Calculated properties

[r2SCAN+rVV10] rhombohedral Hf3NbSe8 [R-3m, no. 166]: layer work function = 5.28 eV, layer net moment = 1 μB per formula unit, layer thickness between outermost nuclei = 3.17 Å, layer strain when freed = 0.0 %, layer spacing in the crystal = 6.35 Å, shortest contact between layers = 3.82 Å
[r2SCAN+rVV10] rhombohedral SrHfSb2 (0001) [R-3m, no. 166], outermost layer a half layer of Sr, subsurface Sb: work function = 2.02 eV
[r2SCAN+rVV10 with HSE06 band edges] orthorhombic K3Na2SnP3 [Cmce, no. 64], tin on the sodium site, Wyckoff 8d, x = 0.24, y = 0, z = 0: transition level above valence band (+3/+2) = 0.40 eV, transition level below conduction band (+3/+2) = 1.42 eV, transition level above valence band (+2/+1) = 0.67 eV, transition level below conduction band (+2/+1) = 1.15 eV, transition level above valence band (+1/0) = 1.62 eV, transition level below conduction band (+1/0) = 0.21 eV
[r2SCAN] orthorhombic niobium pentoxide (Nb2O5) [P2_12_12_1, no. 19], neutral oxygen monovacancy, 4a position, fractional coordinates 0.14, 0.61, 0.39, oxygen-rich environment: unrelaxed formation energy = 5.45 eV, change of net moment = 0.0 μB
[r2SCAN] triclinic BaSc2(SeO3)4 (001) [P-1, no. 2], outermost layer a half layer of BaSc, subsurface 2 O: outer atoms move out from slab middle (Ba) = -0.57 Å, outer atoms move out from slab middle (Sc) = -1.32 Å
[r2SCAN] orthorhombic Ca2CoRhSn4 (100) [Amm2, no. 38], outermost layer Sn, subsurface CaCo: work function = 4.22 eV
[HSE06] hexagonal Ta6O13(TeO3)2 [P6_3/m, no. 176], thulium-on-tellurium substitution (remark: 4f levels left out): transition level above valence band (+3/+1) = 1.14 eV, transition level below conduction band (+3/+1) = 3.19 eV, transition level above valence band (+1/-1) = 2.10 eV, transition level below conduction band (+1/-1) = 2.23 eV
[r2SCAN] orthorhombic Dy3Fe2Si3 (010) [Cmcm, no. 63], outermost layer 2 Dy, subsurface 2 Si (remark: 4f moments left out): moment within spheres of topmost atoms (Fe) = 2.25 μB